| compound | space group | case | method | remark | result |
|---|---|---|---|---|---|
| α-quartz germanium dioxide | - | migration of the Fe interstitial, path: the lowest for long-range travel along one line, charge +3 | GGA-PBEsol | the supercell may bias an open shell's anisotropy; not checked against measurements | slope of migration energy vs. tensile biaxial strain in the (001) plane -40 meV/%; min. dE_m/dε over orientations (uniaxial stress ∥ [100], tensile ε > 0) -34 meV/%; maximum strain derivative of the migration barrier over orientations, uniaxial stress along [100] (tensile strain positive) 21 meV/% |
| interstitial In in amorphous Cu50Zr50 | - | starting positions at the largest voids, after relaxation, mean over sites | r²SCAN | not checked against measurements; a learned potential made the glass | incorporation energy with respect to bulk In 0.09 eV |
| amorphous SnO2 | - | reaction Sn-O + NH3 → Sn-NH2 + H-O of one molecule with one Sn-O bond, at one 2.05 Å bond picked for a low transition state, with the attacked Sn bonded to 5 O, and the leaving O to 3 Sn at angles of 106° and 126° to the bond, at the transition state | r²SCAN+rVV10 | a learned potential made the glass; other bonds change too; the attacked bond doesn't fully break | magnitude of the imaginary frequency with all other glass atoms fixed 247 cm^-1; Sn(attacked)–O(leaving) distance 2.26 Å; Sn–N_mol distance at the attacked Sn 2.50 Å; internuclear distance r from the transferred H to the N of the attacking molecule 1.43 Å; distance between the leaving O and the transferred H 1.08 Å |
| alpha-alumina | R-3c, no. 167 | Ge_Al–La_Al pair, charge -1, atom: Al with 6 O at 1.90 to 1.94 Å, 3.2 Å from the defect | r²SCAN ΔSCF | such values missed their lab check, which had only other elements | Al 2p core-level binding energy shift from the defect-free crystal -0.55 eV; Al 2p BE shift due to initial-state effects, relative to the perfect lattice -0.52 eV; core-hole screening component of the aluminum 2p XPS chemical shift vs. the defect-free crystal -0.03 eV |
| reaction of the TiO2 model cluster Ti(OH)3-OTi(OH)3 with HF2⁻ and NH4⁺ in water that breaks the Ti–O bond | - | microsolvated by 3 additional H2O, c(preassociated etchant) = 1 mol/L, entering ligand first adds to the metal center | ωB97M-V/SMD//B3LYP-D4 | this method missed its lab check; includes the metal's uptake of water; the metal may hold too few waters; forms with a further bridge, which can be much lower, were left out | electronic energy ΔE of the prereaction complex referenced to the free reactants -92.6 kJ/mol; relative electronic energy of TS1 (Ti–F formation and H transfer, separated reactants set to zero) -78.6 kJ/mol; electronic energy of INT1 (scissile bond intact, new group other than water bound to the metal) relative to the isolated reactants -130.4 kJ/mol; Eel(TS2, Ti–F forming) − Eel(separated reactants) -115.1 kJ/mol; electronic energy of TS3 (H transfer) relative to the separated reactants -94.0 kJ/mol |
| OsAl | Pm-3m | Y migration by the vacancy mechanism, on Al's site, paired with a vacancy of Al | r²SCAN | this method missed its lab check; an upper bound | Ea for diffusion at constant cv 3.77 eV |
| non-crystalline Ga-Zn oxide of metal composition Ga:Zn = 5:1 | - | Ga atom (bonded to 4 O; 2.78 Å from the defect) at an O vacancy (charge +2; the missing O was bonded to 3 Ga; nearest metals Ga at 1.9 Å, Ga at 2.8 Å, Ga at 2.9 Å, Ga at 3.1 Å and Ga at 3.6 Å) | HSE06 on r²SCAN geometries | such values missed their lab check; a learned potential made the glass; includes a lasting rearrangement of the glass | ⁷¹Ga quadrupolar coupling constant C_Q 27.2 MHz |
| neutral aqueous hydrolysis of Si(SiH3)3-H (a molecular model of silicon) at the Si–H bond | - | microsolvated by 4 additional waters, in pure water, associative channel | ωB97M-V/SMD//B3LYP-D4 | this method missed its lab check | relative Gibbs energy of the pre-reactive complex (25 °C, separated reactants as zero) 25.5 kJ/mol; Gibbs activation energy ΔG‡ of TS1 measured from the separate reactants (2 H transfers with formation of the Si-O bond, 25 °C) 122.6 kJ/mol; ΔGIM relative to the sum of the isolated reactants (adduct intermediate, T = 25 °C) 120.6 kJ/mol; relative Gibbs free energy of transition state 2 at 25 °C (Si–H bond cleavage plus 2 H transfers, separated reactants = 0) 127.8 kJ/mol; relative Gibbs energy of the post-reaction complex (25 °C, separated reactants as zero) -14.6 kJ/mol |
| bare anatase TiO2(001) | - | etch step HCl(g) → Cl (on 1 Ti) + H (on 1 O), with the surface's Ti-O parted (HCl splitting its H-Cl bond, starting over Ti and O), 1.28 nm² cell | rev-vdW-DF2//r²SCAN+rVV10 | not checked against measurements; other bonds change too; the surface is metastable, as it has a lower form | net energy change ΔE from infinitely separated reactants to the lowest-energy product structure found for the same dissociation (whether or not bonded as in the equation) -2.04 eV |
| surface dissociation step SiF2* + * → SiF* + F* on Co/Si-terminated CoSi2(110) | - | - | harmonic transition-state theory on rev-vdW-DF2 | this method missed its lab check on barriers | log10(k1/s⁻¹), forward step, T = 200 °C 5.1; log10(k1/s⁻¹), forward step, T = 300 °C 6.4; log10(k1/s⁻¹), forward step, T = 400 °C 7.3; log₁₀(k_−1/s⁻¹), reverse step, per site with θ = 1 for each reacting adsorbate, T = 300 °C 5.1; log10 of the reactive sticking coefficient at 300 °C 0.0 |
| GaN (P63mc) with Al on 6.25% of the Ga sites (2.7×10²¹ cm⁻³) | - | periodic array of neutral dopants, at the undoped r2SCAN lattice, no spin-orbit coupling | TASK on r²SCAN geometries | not checked against measurements | ratio of free-carrier concentration in the host bands to dopant concentration 0.00 |
| palladium interstitial in hydrogenated SiCN glass, 39 at.% hydrogen | - | charge q = -1, EF − E_VBM = Eg/2, mean of the per-cell minimum-energy sites | HSE06 on r²SCAN geometries | not checked against measurements; the glass is a bond-switching model | solution energy relative to a free Pd atom -0.95 eV |
| aqueous Si-O bond cleavage of Si(OH)3-OAl(OH)3⁻ (Al silicate cluster model) by OH⁻ | - | with 3 extra explicit water molecules and 1 M etchant, via an associative route | r²SCAN-D4/SMD//B3LYP-D4 | this method missed its lab check; continuum solvation is poor at so high a charge; includes the metal's uptake of water; the metal may hold too few waters; forms with a further bridge, which can be much lower, were left out | relative Gibbs energy of the post-reaction complex (25 °C, separated reactants as zero) 3.5 kJ/mol |
| elementary step SiIOCH3* → SiOCH3* + I* on the Si-terminated (210) surface of HfSi (cell with b < c < a) | - | - | RPBE//rev-vdW-DF2 | - | intrinsic activation energy of the surface step, from the adsorbed reactant 0.08 eV |
| bare Ru(0001) | - | C atom (bonded to 2 H, C and P) of intact adsorbed BuPO3H2, coverage 0.63 per nm² | r²SCAN on r²SCAN+rVV10 geometries | - | Bader charge on C in the ground state -0.66 e; atoms-in-molecules (AIM) charge on C with the core vacancy present and its charge counted -1.42 e; adsorbate's uptake of Bader electrons in response to core ionisation (overstates the charge transfer) 0.37 |
| reaction Al(N(CH3)2)I* → AlI* + N(CH3)2* on Al/Cu-terminated θ-CuAl2(101) | - | - | r²SCAN+rVV10//rev-vdW-DF2 | the same calculation in rev-vdW-DF2 missed its lab check | intrinsic activation energy of the surface step, from the adsorbed reactant 0.83 eV |
| alpha-quartz silica | - | P_Si–Zr_Si pair, most stable configuration of each charge state | r²SCAN | not checked against measurements | lowest of the three principal elastic dipole components, charge +1, Fermi level pinned to the VBM (positive = lattice dilation) -3.6 eV; intermediate principal value of the elastic dipole tensor (positive = expansive) for charge state +1, Fermi level at the VBM 3.7 eV; highest principal component of the elastic dipole tensor, P_max (charge state +1, Fermi level at the valence band maximum, positive for expansion of the host) 9.2 eV |
| amorphous Ga-Zn oxide (Ga:Zn = 2:1) | - | O atom (bonded to 2 Ga and 1 Zn; 3.51 Å from the defect) at an O vacancy (charge +2; the missing O was bonded to 2 Ga and 1 Zn; nearest metals Zn at 2.2 Å, Ga at 2.7 Å, Ga at 3.3 Å, Ga at 3.5 Å and Zn at 3.5 Å) | HSE06 on r²SCAN geometries | such values missed their lab check; a learned potential made the glass | oxygen-17 quadrupolar coupling C_Q 5.09 MHz |
| lone Sn adatom at a square-microfaceted A step on Hf(0001) | - | - | RPBE | the same calculation in r2SCAN+rVV10 missed its lab check on metal adatoms; the slab's magnetism may be an artefact | adsorption energy at the step foot, relative to the free atom (negative = bound) -4.194 eV |
| nitrogen vacancy near the interface of (1-100)-oriented GaN with SiO2 | - | 1.8 Å deep in GaN, measured from interface 2, 4-fold coordinated by Ga | HSE | one site in one model; a metastable level; the defect moves or rebonds away from this site; its rebonding leaves an atom further out short of a bond; not converged with the cell's size; a charge may be bound only by the small cell; this method missed its lab check | Fermi level position above the GaN VBM where the stable charge state changes between +3 and +2 1.81 eV; thermodynamic transition level (+3/+2), energy below the conduction band edge of GaN 1.40 eV; defect level (+3/+2) above EV of a-SiO2 3.08 eV; Ec − E(+3/+2), amorphous SiO2 4.39 eV |
| gaseous Nb(OEt)2 | - | name: diethoxoniobium | binary-encounter-Bethe (BEB) theory on G0W0 levels//ωB97X-D3(BJ) | not checked against measurements | maximum total EI cross section 22.0 Å²; energy of the electron-impact ionisation cross-section maximum 74 eV |
| (0001)-oriented wurtzite-phase ZnO, surface-hydroxylated to 5.6 bridging OH groups/nm² | - | surface O atom (bonded to 2 H and Zn; donating 2 H bonds to O; 0.6 Å above the adsorbate-free surface's top heavy atom) beside reacted SiH4 (split into SiH3 (on O) and H (on Zn)), adsorbate coverage of 0.92 per nm² | r²SCAN on r²SCAN+rVV10 geometries | the slab has an unscreened polarization field; other products may be lower | Bader charge on O in the ground state -1.35 e; atoms-in-molecules (AIM) charge on O with the core vacancy present and its charge counted -0.90 e |
| diffusion of the interstitial C along the (113) twin boundary in C54 TiSi2 | - | with a the shortest axis and c the longest | RPBE | not checked against measurements | activation energy for migration along [1-10] 1.61 eV; migration energy barrier for the in-plane direction perpendicular to [1-10] 1.73 eV; migration barrier along the easiest direction, referenced to bulk 0.77 eV; migration barrier in the easiest direction minus the bulk's, plus the segregation energy -1.01 eV |
| GaAs(110) slab with a single H adsorbed on every top-layer As and a single OH on every top-layer Ga | - | band of the symmetric C-H stretch of CH3 bonded to Si (3 modes per cell) at the reacting site after the step O-H* + SiMe3(NMe2) → O-SiMe3* + HNMe2, 1.4 nm² per periodic cell | r²SCAN+rVV10 | the product may have lower forms | harmonic band position averaged over modes with intensities as weights 2993 cm^-1; band position with Morse anharmonic correction 2865 cm^-1; harmonic frequency of the deuterated isotopologue (D replacing H) 2150 cm^-1 |